| formula | symmetry | experiment | method | result |
|---|---|---|---|---|
| hexagonal LaPd₂In | P6₃/mmc | - | r²SCAN+rVV10 | density 8.91 g/cm³; energy above competing phases -2 meV/atom; cohesive energy 4.78 eV/atom; states at Fermi level 0.49 per eV per atom |
| hexagonal DyPdIn | P-62m | - | r²SCAN | density 9.84 g/cm³; energy above competing phases -38 meV/atom; states at Fermi level 0.78 per eV per atom |
| monoclinic SrAlSiN₃ | Cc | SrAlSiN3 (orthorhombic, Cmc21): density = 4.145 g/cm³ (calculated from X-ray cell) | r²SCAN | density 4.18 g/cm³; energy above competing phases 5 meV/atom; cohesive energy 5.54 eV/atom |
| tetragonal MnNi₆As | P4/mmm | - | r²SCAN | density 8.92 g/cm³; energy above competing phases 31 meV/atom; cohesive energy 4.40 eV/atom; states at Fermi level 0.54 per eV per atom |
| orthorhombic BaMg₂S₃ | Immm | - | r²SCAN | density 3.35 g/cm³; energy above competing phases 24 meV/atom |
| rhombohedral Fe₂Ir₃ | R-3m | - | r²SCAN | density 16.92 g/cm³; energy above competing phases 88 meV/atom; cohesive energy 6.22 eV/atom; states at Fermi level 0.88 per eV per atom |
| Mn5B6 | Cmmm | - | revTPSS | density 6.47 g/cm³; states at Fermi level 0.39 per eV per atom |
| orthorhombic YU₂O₆ | Immm | - | r²SCAN | density 9.42 g/cm³; energy above competing phases 3 meV/atom; cohesive energy 7.32 eV/atom |
| Mg2Al2Te2S3 | P-3m1 | - | r²SCAN | density 3.40 g/cm³; energy above competing phases 32 meV/atom; cohesive energy 3.83 eV/atom |
| rhombohedral MnCo₃Si₄ | R3 | - | r²SCAN | density 6.61 g/cm³; energy above competing phases 32 meV/atom; cohesive energy 4.93 eV/atom; states at Fermi level 0.07 per eV per atom |
| orthorhombic TiMoB₂ | Amm2 | - | r²SCAN | density 6.70 g/cm³; energy above competing phases -16 meV/atom; cohesive energy 6.54 eV/atom; states at Fermi level 0.17 per eV per atom |
| rutile RuO₂ | - | density = 6970 kg/m³ (tetragonal, 298 K), cohesive energy = 5.02 eV per atom (heats of formation) | r²SCAN | density 7.03 g/cm³; energy above competing phases -208 meV/atom; cohesive energy 5.19 eV/atom; states at Fermi level 0.38 per eV per atom |
| Sr2OsH6 | Fm-3m | - | r²SCAN | density 5.58 g/cm³; energy above competing phases -191 meV/atom; cohesive energy 3.55 eV/atom |
| chalcopyrite CuAlS₂ | - | density = 3.47 g/cm³ (chalcopyrite) | r²SCAN | density 3.50 g/cm³; energy above competing phases -64 meV/atom; cohesive energy 4.32 eV/atom |
| monoclinic Na₄Sr₂SiP₄ | Cc | - | r²SCAN | density 2.58 g/cm³; energy above competing phases -12 meV/atom; cohesive energy 3.20 eV/atom |
| zinc-blende BeSe | F-43m | density = 4.315 g/cm³ (sphalerite), cohesive energy = 725 kJ/mol (heats of formation) | r²SCAN | density 4.25 g/cm³; energy above competing phases -939 meV/atom; cohesive energy 4.10 eV/atom |